Computed values

- YCrB2O6 (R-3, #148): r²SCAN+U zz component of the B electric-field-gradient tensor in its principal axis system 2.79 ×10²¹ V/m², (V_xx − V_yy)/V_zz at the B site 0.00, magnitude of the B quadrupole coupling constant 2.73 MHz, highest zero-field quadrupole resonance frequency of the B nuclei 1.37 MHz, zz component of the O electric-field-gradient tensor in its principal axis system -6.31 ×10²¹ V/m², (V_xx − V_yy)/V_zz at the O site 0.88
- SnCo4Sc (F-43m, #216): r2SCAN zz component of the Sc electric-field-gradient tensor in its principal axis system 0.00 ×10²¹ V/m², zz component of the Co electric-field-gradient tensor in its principal axis system -4.67 ×10²¹ V/m², (V_xx − V_yy)/V_zz at the Co site 0.00, magnitude of the Co quadrupole coupling constant 47.4 MHz, highest zero-field quadrupole resonance frequency of the Co nuclei 10.2 MHz, zz component of the Sn electric-field-gradient tensor in its principal axis system 0.00 ×10²¹ V/m²
- Sr3Si2As4 (C2/c, #15): r²SCAN+rVV10 zz component of the Si electric-field-gradient tensor in its principal axis system -2.79 ×10²¹ V/m², (V_xx − V_yy)/V_zz at the Si site 0.61
- Ti3Zn2O (P4132): r2SCAN zz component of the Ti electric-field-gradient tensor in its principal axis system 3.20 ×10²¹ V/m², (V_xx − V_yy)/V_zz at the Ti site 0.90, magnitude of the Ti quadrupole coupling constant 19.1 MHz, highest zero-field quadrupole resonance frequency of the Ti nuclei 3.74 MHz, zz component of the Zn electric-field-gradient tensor in its principal axis system -2.87 ×10²¹ V/m², (V_xx − V_yy)/V_zz at the Zn site 0.00
- SnIn2Rb2O6 (C2/m, #12): r2SCAN zz component of the Rb electric-field-gradient tensor in its principal axis system -11.2 ×10²¹ V/m², (V_xx − V_yy)/V_zz at the Rb site 0.07, magnitude of the Rb quadrupole coupling constant 36.3 MHz, highest zero-field quadrupole resonance frequency of the Rb nuclei 18.1 MHz, zz component of the In electric-field-gradient tensor in its principal axis system 7.99 ×10²¹ V/m², (V_xx − V_yy)/V_zz at the In site 0.09
- Mn3ClF5 (Cmmm, #65): r²SCAN+U zz component of the Cl electric-field-gradient tensor in its principal axis system 8.48 ×10²¹ V/m², (V_xx − V_yy)/V_zz at the Cl site 0.50, magnitude of the Cl quadrupole coupling constant 16.8 MHz, highest zero-field quadrupole resonance frequency of the Cl nuclei 8.73 MHz
- C10H8BrS8 (C2/c, #15): r²SCAN+rVV10 zz component of the Br electric-field-gradient tensor in its principal axis system 1.98 ×10²¹ V/m², (V_xx − V_yy)/V_zz at the Br site 0.82, magnitude of the Br quadrupole coupling constant 14.8 MHz, highest zero-field quadrupole resonance frequency of the Br nuclei 8.18 MHz
- Sn2V6YGe4 (P6/mmm, #191): r2SCAN zz component of the Sn electric-field-gradient tensor in its principal axis system 4.48 ×10²¹ V/m², (V_xx − V_yy)/V_zz at the Sn site 0.00